We ran r²SCAN on ScInAl2O6 in P-3m1 and found that its atomic volume is 10.6 Å^3/atom.
We ran EAM (force field) on tetragonal Fe4Ni5 in I4/mmm and found that its atomic volume is 11.2 Å^3/atom.
We ran r²SCAN on orthorhombic CdSiAsN in I212121 and found that its atomic volume is 17.6 Å^3/atom.
We ran vdW-DF2 on monoclinic MgB2F8 in C2/m and found that its atomic volume is 11.8 Å^3/atom.
We ran rVV10 on Si2S in Cmcm (at 2 GPa) and found that its atomic volume is 20.6 Å^3/atom.
When rhombohedral CaIn2PbBr6 in R3 (-3% uniaxial strain along [0001]) is calculated with r2SCAN+SOC, the atomic volume is 36.4 Å^3/atom.
We ran PBEsol on orthorhombic Y2ScInN4 in Cmmm (-1% uniaxial strain along [010]) and found that its atomic volume is 13.1 Å^3/atom.
When MgHgZn2S4 in P3m1 is calculated with PBEsol, the atomic volume is 21.5 Å^3/atom.